{"compound": "Ca2CrPO7", "space_group": "Cm", "system": "neutral Ca monovacancy (VCa), 33-atom host supercell", "method": "r²SCAN", "remark": "doubtful: differences from other cells or methods may come from unequal k-meshes, smearings or other settings", "maximum atom-resolved spin moment [Bohr magnetons]": 0.478}
{"compound": "VH4O2ICl", "space_group": "Cm", "method": "PBEsol+SOC", "remark": "not the ground state", "maximum atom-resolved spin moment [Bohr magnetons]": 2.601, "largest absolute orbital contribution to an atom's magnetic moment [Bohr magnetons]": 0.008}
{"compound": "BaMgH4", "space_group": "Cmcm", "system": "Bi substitutional on Mg (BiMg), 1 of 8 replaced", "method": "r²SCAN", "remark": "doubtful", "maximum atom-resolved spin moment [Bohr magnetons]": 0.098}
{"compound": "VAlO3(1 0 0)", "space_group": "P2_1/m", "system": "film 4.9 angstroms in thickness", "method": "HISS", "remark": "not the ground state", "maximum atom-resolved spin moment [Bohr magnetons]": 1.489}
{"compound": "Cr2MnZnF8(1 0 0)", "space_group": "C2/m", "system": "film 3.4 angstroms in thickness", "method": "GGA-PBEsol", "remark": "not the ground state", "maximum atom-resolved spin moment [Bohr magnetons]": 4.190}
{"compound": "Pu4O4ICl3", "space_group": "I4mm", "method": "HSE06", "maximum atom-resolved spin moment [Bohr magnetons]": 4.353}
{"compound": "Cs2NaTiCl6", "system": "(110) film, about 11 Å thick, with Br for the outermost Cl", "method": "GGA-PBEsol", "maximum atom-resolved spin moment [Bohr magnetons]": 1.012}
{"compound": "GdO2", "space_group": "C2/m", "system": "N substitutional on O (NO) (4-fold site), 1 of 16 replaced", "method": "r²SCAN", "maximum atom-resolved spin moment [Bohr magnetons]": 6.935}
{"compound": "GdZnAsO(1 0 0)", "space_group": "P4/nmm", "system": "film 5.9 angstroms in thickness", "method": "GGA-PBEsol", "maximum atom-resolved spin moment [Bohr magnetons]": 6.831}
{"compound": "VNbO4(0 0 1)", "space_group": "I4_1/a", "system": "film 5.1 angstroms in thickness", "method": "HSE06", "maximum atom-resolved spin moment [Bohr magnetons]": 1.559}
{"compound": "skippenite (Bi2Se2Te)", "space_group": "R-3m", "system": "Ru substituting for Bi, 1 in 14", "method": "r²SCAN+rVV10", "remark": "doubtful", "maximum atom-resolved spin moment [Bohr magnetons]": 0.559}
{"compound": "Mo3Co2N", "space_group": "P4_132", "method": "HSE06", "maximum atom-resolved spin moment [Bohr magnetons]": 1.985}